First-principles data

BaGa₂B₂ (space group I4/mmm) by DFT-PBE -> density 5.647 g/cm^3, average nearest-neighbor distance 2.470 Å, a-axis length 3.918 Å, mean distance between the gallium site and the 4 closest atoms 2.274 Å
Nb₂S₅ (space group C2/m) by DFT-PBE -> density 2.651 g/cm^3, average nearest-neighbor distance 2.303 Å, a-axis length 9.837 Å, b 8.314 Å, lattice parameter c 6.746 Å, conventional-cell β 128.2 °
Ga₆PAs₃Sb₂ (space group Pmm2) by DFT (LDA) -> density 5.415 g/cm^3, average nearest-neighbor distance 2.465 Å, a-axis length 4.055 Å, b 4.055 Å, lattice parameter c 17.11 Å, mean distance between the gallium site and the 4 closest atoms 2.481 Å
GaBAsSb (space group Pmm2) by DFT-PBE -> density 5.458 g/cm^3, average nearest-neighbor distance 2.310 Å, a-axis length 3.833 Å, b 3.886 Å, lattice parameter c 5.662 Å, mean distance between the boron site and the 4 closest atoms 2.279 Å